First-principles data

[r2SCAN, with independent particles] ScMn3O6 in Ia-3, gap: own, wavelength: 193, period: 100, width: 30, height: 150: optical constant n of the film at a wavelength of 193 nm = 2.05, 193 nm k value of the film = 1.19
[r2SCAN+U] KY2CuO4 in P-3m1: net spin moment = 0.00 μB/atom
[r2SCANh] Be2ZnN2 in I4/mmm: mean atomic volume = 10.0 Å3/atom
[G0W0@r2SCAN] CaMgO4 in P2_1/c, gap: G0W0: theoretical smallest direct gap from G₀W₀, neglecting the electron–hole interaction = 7.25 eV
[r²SCAN] VCsN2 in C2/c: aa component of the lattice thermal conductivity tensor at 300 K (BTE with r2SCAN force constants) = 4.59 W/m-K, lattice thermal conductivity along the b axis at 300 K (BTE, r2SCAN) = 1.02 W/m-K, κ_L along c at 300 K (r2SCAN-BTE) = 30.29 W/m-K, phonon mean free path at 50% cumulative lattice thermal conductivity at 300 K (BTE, r2SCAN) = 19.2 nm, isotopically pure average lattice thermal conductivity at 300 K (r2SCAN, BTE) = 10.79 W/m-K, 4-phonon to total scattering rate ratio for heat-carrying modes (phonon BTE, r2SCAN, 300 K) = 21.3 %
[r2SCAN+D4] Dy2Al2TeSe5 in Amm2 (remark: 4f levels left out): theoretical E_gap = 0.82 eV
[r2SCAN+U] delafossite ScCuO2 in R-3m, temperature: 300: orientation-averaged κ_ph at 300 K with all elements monoisotopic (Boltzmann transport, r2SCAN with a Hubbard U correction) = 25.73 W/m-K, relative weight of four-phonon processes in the scattering of heat-conducting phonons at 300 K (r2SCAN+U Boltzmann transport) = 16.6 %, thermal-conductivity-weighted median phonon mean free path Λ_50 at 300 K (Boltzmann transport, r2SCAN with Hubbard U) = 79.9 nm
[r²SCAN] GaZn2AgSe4 in I-42m: LTC in the direction of easiest heat flow at 300 K from the phonon Boltzmann equation at the r2SCAN level = 3.20 W/m-K
[r²SCAN] Al2Zr3 in P4/mbm: net spin moment = 0.00 μB/atom
[Boltzmann equation in the hybrid HSE06, with Si's mass set to 72.6] Sn2GeSi in I-42d, temperature: 300, mass of: Si, mass: 72.6: κ_C/(κ_P + κ_C) at T = 300 K (phonon BTE, HSE06, mass substitution on one element) = 1.10 %, Γ_4ph/Γ_total of heat-carrying modes (300 K, BTE, HSE06, modified mass for one element) = 12.4 %, median mean free path for heat conduction at 300 K from the phonon Boltzmann equation with HSE06 and a modified mass for one element = 548.0 nm, a-axis phonon thermal conductivity κ_ph at T = 300 K from HSE06 Boltzmann transport with one element's mass artificially changed = 41.71 W/m-K, b-axis lattice thermal conductivity κ_lat at 300 K with mass substitution on one element (HSE06, phonon BTE) = 41.71 W/m-K, κ_ph parallel to c at 300 K from the Peierls–Boltzmann equation at the HSE06 level, with one element assigned a different mass = 38.86 W/m-K
[r²SCAN] Sc3Gd5O12 in P-1: shear elastic modulus = 77 GPa, E = 201 GPa
[AMSET without the carriers' screening of phonons (r2SCAN's bands fitted to HSE06's, with spin-orbit coupling)] Ge3TeSe2 in P3m1, temperature: 600, bands: hse06, carriers: electrons, doping: 19: Seebeck coefficient calculated with AMSET at 600 K and an electron concentration of 10¹⁹ cm⁻³ = -308 μV/K, (S²σ)_max (n-type, T = 600 K, AMSET) = 39.5 μW/(cm K²), AMSET-calculated best-axis power factor (PF) at 600 K, maximized over electron concentration = 48.5 μW/(cm K²), n-type power factor anisotropy at 600 K (AMSET, best-axis peak over worst-axis value at the same doping) = 1.4, peak dimensionless figure of merit for electron carriers at 600 K with an assumed phonon thermal conductivity κ_ph = 1.14
[r2SCAN, Reuss's bound at 300 K] IrO2 in Pa-3: B_R (300 K, r2SCAN) = 311.1 GPa
[phonons at Γ and the response to a field (r2SCAN+rVV10)] GaRbSb4 in Pnma, temperature: 600, bands: hse06, carriers: electrons, doping: 19: ε_s (AMSET input) = 12.6, effective PO phonon energy ħω_PO = 13 meV
[r²SCAN] NbLi4O4 in I4/m: enthalpy of formation = -2.31 eV atom⁻¹
[r²SCAN] AgCu8Be4AuSi4B2S20 in I-4: density = 4.09 g cm⁻³, energy above the convex hull of competing phases = 53 meV atom⁻¹, atomisation energy per atom = 4.18 eV atom⁻¹
[r2SCAN+rVV10] Zn4MgS5 in I-4: density = 3.71 g cm⁻³, energy above the convex hull of competing phases = 20 meV atom⁻¹, atomisation energy per atom = 3.49 eV atom⁻¹
[r²SCAN] AgGaSnSiP4 in I-4: bulk elastic modulus = 83 GPa
[r²SCAN] Mg2SnO4 in Pbam: density = 4.95 g cm⁻³, energy above the convex hull of competing phases = 43 meV atom⁻¹, atomisation energy per atom = 5.05 eV atom⁻¹; vs measured: Mg2SnO4 (Fd-3m): density = 4.74 g/cm³
[r2SCAN+rVV10] K4Hf2O2F10 in C2/m: mean atomic volume = 17.6 Å3/atom
[DD-RSH-CAM with spin-orbit coupling] BeCu2SiSe4 in I-42m: theoretical E_gap = 2.02 eV
[r²SCAN] NbTiLiO5 in I4/m (remark: without LO-TO splitting): highest optical phonon frequency at Γ = 1039 cm^-1
[r²SCAN] Re2HfB in Cmcm: net spin moment = 0.00 μB/atom
[r2SCAN+rVV10] SnAgTm in F-43m (remark: 4f moments left out): net spin moment = 0.00 μB/atom